Within BEEF-vdW, cubic perovskite BaOsO<sub>3</sub> (P = 4 GPa) (remark: without LO-TO splitting) is found to have a highest optical phonon frequency at Γ of 553 1/cm. Within HISS, NaBrCl<sub>2</sub> in R-3m (remark: doubtful: it relaxed to a cell whose proportions differ from the given one's by over 8%; without LO-TO splitting) is found to have a highest optical phonon frequency at Γ of 301 1/cm. Within PBEsol, MgSnF<sub>6</sub> in R-3 (remark: without LO-TO splitting) is found to have a highest optical phonon frequency at Γ of 612 1/cm. B19 TiPt (+4.5% [001] uniaxial strain, lateral dimensions fixed) was studied in PET-OMat-S (machine-learned potential) (remark: without LO-TO splitting), where its highest optical phonon frequency at Γ equals 225 1/cm.